Simulation summary

Bis(acetylacetonato)dioxomolybdenum adsorbed on a full inhibitor layer of acetylacetone (enol) (bound by Hacac + NH2* → C5H7O2* + NH3; 3.4 per nm²), less one molecule per cell, on a-Si$_{3}$N$_{4}$ surface bearing 4.3 NH$_{2}$ groups and 4.3 NH groups per nm² (1.16 nm² periodic slab, gas held at 10 Pa) was studied in transition-state theory on rev-vdW-DF2//r2SCAN+rVV10 (remark: not checked against measurements; crowded by its periodic images; one patch of a glass that a learned potential made; the slab has a lower form; with estimated vibrations), where its log10 of the equilibrium fractional coverage by the intact molecule at 250 °C, ignoring reactions equals -6.3.

Tricarbonyl(trimethylenemethane)ruthenium adsorbed on a full inhibitor layer of bis(dimethylamino)dimethylsilane (bound by SiMe2(NMe2)2 → SiC6H17N2* + ½ H2; 2.0 per nm²), less one molecule per cell, on clean Mo(110) surface (1.54 nm² periodic slab, gas held at 10 Pa) was studied in transition-state theory on r2SCAN+rVV10 (remark: not checked against measurements; the adsorbed molecule has taken so much charge that it has all but reacted; the inhibitors move aside, over an unknown barrier; with estimated vibrations), where its log10 of the equilibrium fractional coverage by the intact molecule at 250 °C, ignoring reactions equals 0.0.

Bis(ethylcyclopentadienyl)ruthenium adsorbed on TiN(111), with a full layer of NH in the places of the next N (0.93 nm² cell, gas at 10 Pa) was studied in transition-state theory on r2SCAN+rVV10 (remark: not checked against measurements), where its log10 of the equilibrium fractional coverage by the intact molecule at 250 °C, ignoring reactions equals -4.6.

Within transition-state theory on rev-vdW-DF2//r2SCAN+rVV10, bis(acetylacetonato)dicarbonylruthenium adsorbed on a full inhibitor layer of acetic acid (bound by AcOH + OH* → C2H3O2* + H2O; 3.4 per nm²) on amorphous SiO2 with 4.1 OH per nm² (1.45 nm² cell, gas at 10 Pa) (remark: not checked against measurements; crowded by its periodic images; one patch of a glass that a learned potential made; the slab has a lower form; with estimated vibrations) is found to have a log10 of the equilibrium fractional coverage by the intact molecule at 250 °C, ignoring reactions of -7.1.